First-principles data

TaYN2O in No. 62, (100) surface, thickness t = 11.4 Å by HSE06 => ionization potential (IP) 6.10 eV
HgSnAs2 in I-42d, Ge substituting for Sn, 1 in 8 by BEEF-vdW => theoretical electronic gap between occupied and empty levels 0.025 eV
MnSrSi in No. 129, (100) surface, thickness t = 3.9 Å by HSE06 => electronic density of states near the Fermi level (within about 0.2 eV) 0.331 states/eV per atom, spin polarisation in the vicinity of the Fermi level -7.32 %, maximum atom-resolved spin moment 3.922 Bohr magnetons
Ga3NAsSb in No. 8, (010) surface, thickness t = 7.6 Å by GGA-PBEsol => theoretical smallest direct gap 1.036 eV
RuCa2Si2 in No. 12, (001) surface, thickness t = 8.8 Å by GGA-PBEsol => electronic density of states near the Fermi level (within about 0.2 eV) 0.751 states/eV per atom
Sc8C2TeSeS2 in C2/m by mTASK => electronic density of states near the Fermi level (within about 0.4 eV) 0.488 states/eV per atom
SnPd2Hf, thin (110)-oriented layer, about 9 Å thick, with zirconium in place of the outermost hafnium by HSEsol => theoretical band gap Eg 0.00 eV
PdZr2S6 in No. 2 by HSE06 => theoretical band gap Eg 1.22 eV
Au in Fm-3m, (11-20) surface, 10.3 Å film by LDA (remark: doubtful: it includes the strain energy of another functional's geometry) => surface energy 1.44 J/m² [observed: Au (Fm-3m): mean surface energy 1.41 J/m² (at melting point, in vacuum, zero creep)]
CdZnMgSe2Te in No. 36 by r²SCAN => ΔEf -0.93 eV atom⁻¹
Ge6SiC in No. 160 by HSE06 => electronic density of states near the Fermi level (within about 0.4 eV) 0.050 states/eV per atom
PdBi2 in No. 225, neutral missing Bi atom (v_Bi), 24-atom supercell by r²SCAN => electronic density of states near the Fermi level (within about 0.4 eV) 0.443 states/eV per atom
Mn3Ta2Si in No. 194, (10-10) surface, thickness t = 12.5 Å by HSE06 (remark: doubtful) => work function Φ 4.59 eV
Fe4Pd5 in I4/mmm by PBEsol+DMFT => maximum dynamically screened moment of a d shell in the paramagnetic state 2.661 Bohr magnetons, largest equal-time local magnetic moment of any d shell 2.855 Bohr magnetons
Sn2Sc2Mg in No. 127, (100) surface, thickness t = 11.1 Å by PET-MAD-S 1.6 (machine-learned potential) => surface energy 1.21 J/m²
ZnRu6V5 in No. 65, (010) surface, thickness t = 18.9 Å by r2SCAN+SOC => work function Φ 4.88 eV
PtHfSe2Te2 in No. 8 by r2SCAN+D3(BJ) => theoretical band gap Eg 0.00 eV
NbPt, (100) film, about 9 Å thick, with V for the outermost Nb by HSE06 (remark: doubtful) => work function Φ 4.35 eV
GaPd5Zr in No. 123, neutral missing Zr atom (v_Zr), 28-atom cell, μi = μi(pure element) by PET-MAD-S 1.6 (machine-learned potential) => formation enthalpy 4.13 eV
SrTeO4 in No. 13, (010) surface, thickness t = 12.1 Å by HISS => theoretical band gap Eg 4.82 eV
Hg5BeTe6 in No. 8 by r²SCAN => unit-cell edge length a 7.835 Å, b lattice parameter 13.61 Å, lattice constant c 7.848 Å
WSnCdO6 in No. 102, neutral missing Cd atom (v_Cd), 36-atom cell, μi = μi(pure element) by optPBE-vdW (remark: doubtful: the cell isn't fully relaxed) => formation enthalpy 5.13 eV
Ni3Sn4 in R-3m, neutral Ni vacancy (next to 2 Ni and 6 Sn), 28-atom cell, Sn-rich by HSE06 (remark: doubtful: it includes the strain energy of another functional's geometry) => formation enthalpy 0.62 eV
MoNb in No. 129, (100) surface, thickness t = 4.5 Å by r²SCAN => work function Φ 4.37 eV